Calculated properties

Compound	Space group	Case	measured	Functional	Remark	Result
Ge<sub>2</sub>HfTi	Pmma	biaxially strained by +2% in the (001) plane	-	DFT-PBE	-	density of states within about 0.2 eV of the Fermi level 0.489 states/eV per atom
zinc-blende ZnS	F-43m	-0.8% uniaxial strain along [001]	unstrained ZnS (zinc blende, F-43m): band gap = 3.68 eV (direct, bulk)	DFT-PBEsol	-	computed smallest direct gap 2.068 eV
AsGeSe	-	nanosheet, uniaxial strain of -1% in the sheet plane, transverse to the shortest primitive vector	-	SevenNet-l3i5 (machine-learned potential)	without LO-TO splitting	highest zone-center phonon frequency 274 cm-1
SrAs2O6	P-31m	-	-	DFT-r2SCAN	-	computed smallest direct gap 4.608 eV
AlB<sub>4</sub>InN<sub>6</sub>	P3m1	-	-	DFT-PBEsol	-	volume 8 Å³/atom
GaInS<sub>3</sub>	C2/m	-	-	DFT-PBEsol	-	bulk modulus 63 GPa
Pb<sub>5</sub>S<sub>4</sub>Te	I-4m2	-	-	PET-OMat-S (machine-learned potential)	-	volume 39 Å³/atom
Os<sub>2</sub>RbS<sub>6</sub>	Fd-3m	-	-	DFT-PBEsol	-	density 5.171 g/cm³; mean distance to the nearest neighbour 2.449 Å; lattice constant a 11.91 Å; mean distance from the S site to its 2 nearest neighbours 2.318 Å
LaPdCdCu	F-43m	-	-	DFT-PBEsol	-	volume 20 Å³/atom
N<sub>2</sub>SiZn	R3m	biaxially strained by +1.2% in the (0001) plane	-	PET-OMat-S+D3(BJ) (machine-learned potential)	without LO-TO splitting	highest zone-center phonon frequency 1000 cm-1
Ti3GeO8	Cmmm	-	-	MACE-MPA-0+D3(BJ) (machine-learned potential)	-	lowest optical phonon at the zone centre (negative if imaginary) 83.75 cm⁻¹
CGeSnV	P3m1	keeping the GeSiCSn lattice	-	LAK	-	computed band gap 0.0 eV
BaO<sub>4</sub>PbTi	I4mm	-	-	DFT-r2SCAN	doubtful	mean electron effective mass 0.74 m_e
Re<sub>2</sub>S<sub>5</sub>Se<sub>5</sub>W<sub>3</sub>	Cm	-	-	r²SCAN+SOC	doubtful: it includes the strain energy of another functional's geometry	formation energy -0.5 eV/atom
Bi<sub>2</sub>MnTe<sub>4</sub>	-	nanosheet, in-plane strain: +2%, biaxial	-	DFT-PBE	-	ionization energy 5.0 eV
Cd<sub>3</sub>GeIn<sub>2</sub>O<sub>8</sub>	Cm	+2.25% (001) biaxial strain, out-of-plane dimension fixed	-	DFT-PBE	-	computed smallest direct gap 0.365 eV